DFT results

monoclinic ZnNbO3F [C2/m]; r2SCAN; average second-order on-site IFC of Zn atoms: 161 N/m; average second-order on-site IFC of Nb atoms: 616 N/m; average second-order on-site IFC of O atoms: 246 N/m; average second-order on-site IFC of F atoms: 107 N/m
TlSe-type KInS2 [I4/mcm]; r2SCAN; average second-order on-site IFC of K atoms: 29 N/m; average second-order on-site IFC of In atoms: 162 N/m; average second-order on-site IFC of S atoms: 105 N/m